DFT results

Q: What does G0W0@r2SCAN, with spin-orbit coupling where it matters, at 300 K give for K$_4$Hf$_5$O$_{12}$ [P$\bar{3}$m1]?
A: The G0W0 hole density-of-states effective mass is 3.13 m_0.

Q: What does G0W0@r2SCAN, with spin-orbit coupling where it matters, at 300 K give for YTa3O9 [P21/m]?
A: The G0W0 hole density-of-states effective mass is 8.21 m_0.

Task: estimate the G0W0@r2SCAN, with spin-orbit coupling where it matters, at 300 K result for ordered Mg$_{0.75}$Zn$_{0.25}$O [Pm$\bar{3}$m].
Answer: G0W0 hole density-of-states effective mass 5.53 m_0

Task: estimate the G0W0@r2SCAN, with spin-orbit coupling where it matters, at 300 K result for ordered RaZr$_{0.75}$Ti$_{0.25}$O$_3$ [P4/mmm].
Answer: G0W0 hole density-of-states effective mass 2.26 m_0

Q: What does G0W0@r2SCAN, with spin-orbit coupling where it matters, at 300 K give for ordered In$_{0.75}$Ga$_{0.25}$N [Cm]?
A: The G0W0 hole density-of-states effective mass is 1.34 m_0.

Task: estimate the G0W0@r2SCAN, with spin-orbit coupling where it matters, at 300 K result for SrSn3Te4 [Pm] (start: r²SCAN, carriers: holes).
Answer: G0W0 hole density-of-states effective mass 0.09 m_0

Q: What does G0W0@r2SCAN, with spin-orbit coupling where it matters, at 300 K give for TlAcO$_3$ [P2$_1$/m]?
A: The G0W0 hole density-of-states effective mass is 5.30 m_0.

Q: What does G0W0@r2SCAN, with spin-orbit coupling where it matters, at 300 K give for HfO$_2$ [Pca2$_1$]?
A: The G0W0 hole density-of-states effective mass is 2.66 m_0.